HSE06 run on calcite-type AlBO3 [R-3c] finished: electronic permittivity = 3.01, lowest optical vibration at Γ = 319 cm⁻¹, highest vibration at Γ, with the longitudinal shift = 1472 cm⁻¹
HSE06, on the structure from r2SCAN+U run on trirutile-type nickel tantalate finished: electronic permittivity = 4.81
HSE06 run on Ti8La7Sb8AsO48 [P3] finished: electronic permittivity = 3.92, lowest optical vibration at Γ = 30 cm⁻¹, highest vibration at Γ, with the longitudinal shift = 753 cm⁻¹
HSE06, on the structure from r2SCAN run on HfMgGd2O6 [Ibca] finished: electronic permittivity = 3.65
r2SCAN run on PrNdF6 [P321] finished: electronic permittivity = 2.71, lowest optical vibration at Γ = -10 cm⁻¹, highest vibration at Γ, with the longitudinal shift = 469 cm⁻¹
r2SCAN run on Hf3GeO8 [P-43m] finished: electronic permittivity = 4.59, lowest optical vibration at Γ = 107 cm⁻¹, highest vibration at Γ, with the longitudinal shift = 765 cm⁻¹
r2SCAN run on Al2YLuO6 [Pmn2_1] finished: electronic permittivity = 3.83, lowest optical vibration at Γ = 105 cm⁻¹, highest vibration at Γ, with the longitudinal shift = 762 cm⁻¹
r2SCAN run on Al2O2(TeO3) [P-1] finished: electronic permittivity = 3.70, lowest optical vibration at Γ = 115 cm⁻¹, highest vibration at Γ, with the longitudinal shift = 821 cm⁻¹
r2SCAN run on Sn2In5Sc3Zn2O18 [P3] finished: electronic permittivity = 4.32, lowest optical vibration at Γ = 73 cm⁻¹, highest vibration at Γ, with the longitudinal shift = 686 cm⁻¹
r2SCAN run on CaTa2O6 (calcium metatantalate) [Pbcn] finished: electronic permittivity = 4.05, lowest optical vibration at Γ = 48 cm⁻¹, highest vibration at Γ, with the longitudinal shift = 905 cm⁻¹
r2SCAN run on perovskite neodymium scandate finished: electronic permittivity = 4.53, lowest optical vibration at Γ = 91 cm⁻¹, highest vibration at Γ, with the longitudinal shift = 670 cm⁻¹
r2SCAN+U run on MoCa3O6 [R3] finished: electronic permittivity = 4.13, lowest optical vibration at Γ = 165 cm⁻¹, highest vibration at Γ, with the longitudinal shift = 781 cm⁻¹